Ba3VO5 in P4/ncc, tetragonal by r2SCAN+U → energy above hull (E_hull) 0.0 meV per atom, mass per unit volume 5.69 g/cm³
Tl3VO4 in Imm2, orthorhombic, holes by HSE06 + SOC → thermoelectric power (TEP) at 900 K with doping of 1e+18 per cubic centimetre 725 μV K⁻¹, thermoelectric power (TEP) at 900 K with doping of 1e+19 per cubic centimetre 527 μV K⁻¹, thermoelectric power (TEP) at 900 K with doping of 1e+20 per cubic centimetre 331 μV K⁻¹, thermoelectric power (TEP) at 900 K with doping of 1e+21 per cubic centimetre 153 μV K⁻¹
AcOCl in P4/nmm, tetragonal, 300 K by DFT (r2SCAN) → median free path ℓ of the phonons that carry heat 15 nm, median v_g (heat carriers) 2.0 km s⁻¹, κ-weighted median phonon relaxation time 9.8 ps
DyPd2Ge2 in I4/mmm by DFT (r2SCAN) → ρ(300 K) 21 uOhm cm
ferroelectric RbH2PO4 by DFT (r2SCAN) → P_sp 6.1 μC cm⁻², upper limit of the energy barrier to polarisation reversal 10.2 meV per atom, upper bound on the polar well depth 10.2 meV per atom, upper bound on the ideal switching field 29.7 MV/cm, energy difference ΔE (non-polar reference minus polar structure) 10.2 meV per atom; vs experimental value: spontaneous polarisation = 5.6 μC/cm² (below Curie temperature)
LiMgAlF6 in P321 by DFT (r2SCAN) (remark: signs depend on the cell's orientation) → ionic part of the EO coefficient r41 -0.08 pm/V, ionic part of the EO coefficient r11 0.02 pm/V
LiPrO2 in P21/c by DFT (r2SCAN) → rms vibrational amplitude of Li in the a direction at 298 K 0.098 angstrom, root-mean-square displacement of lithium atoms along b at 298 K 0.090 angstrom, √⟨u_c²⟩ of Li at 298 K 0.153 angstrom, rms vibrational amplitude of Pr in the a direction at 298 K 0.066 angstrom, root-mean-square displacement of praseodymium atoms along b at 298 K 0.063 angstrom, √⟨u_c²⟩ of Pr at 298 K 0.068 angstrom
BaCo3O6 in C2/m, at 600 K by r2SCAN+U → median group velocity of heat-carrying phonons along the direction of lowest thermal conductivity 3.0 km s⁻¹, median phonon lifetime (heat-carrying modes, minimum-κ direction) 9.1 ps